Computed values

Formula & System & Method & Remark & Result \\
\hline
an O vacancy with added F near the interface of SiO2 on Si(001) (model 3) & 5.6 Å into the amorphous SiO2 from interface 1 & DFT-r2SCAN & one site in one model; the same calculation in HSE06 missed its lab check & (+1/0) charge transition level above the Si VBM 0.72 eV \\
O vacancy near the interface of HfO2/SiO2 on Si(001) (model 2) & 1.6 Å into the a-SiO$_{2}$ layer from interface 3, its second interface with HfO$_{2}$, bonded to 1 Hf and 2 Si & TASK & one site in one model; one charge is only metastable; the defect moves or rebonds away from this site; not converged with the cell's size; the same calculation in HSE06 missed its lab check & (+2/+1) charge transition level above the Si VBM 1.22 eV; (+2/0) charge transition level above the Si VBM -0.49 eV \\
O interstitial near the HfO$_{2}$–Si(001) interface & 0.5 Å into the amorphous HfO2 from interface 1, the upper (001) face of Si against HfO2, bonded to 1 Hf + 2 Si at charge 0, bonded to 1 Hf + 1 Si at charge -2 & DFT-HSE06 & one site in one model; one charge is only metastable; includes a wider rearrangement of the stack; its rebonding leaves an atom further out short of a bond; not converged with the cell's size; this method missed its lab check & (-1/-2) charge transition level above the Si VBM -0.55 eV; CTL (-1/-2) depth below the Si CBM 1.68 eV; -1/-2 CTL referenced to the VBM of amorphous HfO$_{2}$ 1.63 eV; CTL (-1/-2) depth below the a-HfO$_{2}$ CBM 3.92 eV \\
silicon vacancy close to the Si(001)/Si$_{4}$O$_{5}$N$_{2}$ interface & 0.6 Å on the Si side of interface 2, site with 2 O and 2 Si bonded neighbours & TASK & one site in one model; one charge is only metastable; includes a wider rearrangement of the stack; the carrier is trapped on other atoms nearby; its rebonding leaves an atom further out short of a bond; the same calculation in HSE06 missed its lab check & (+2/+1) charge transition level above the Si VBM -0.35 eV \\
V_N–F complex near the Si(001)/Si$_{3}$N$_{4}$ interface & at a depth of 0.3 Å in amorphous Si$_{3}$N$_{4}$ from interface 1 & DFT-HSE06 & one site in one model; the defect moves or rebonds away from this site; includes a wider rearrangement of the stack; this method missed its lab check & (+2/+1) charge transition level above the Si VBM 0.37 eV \\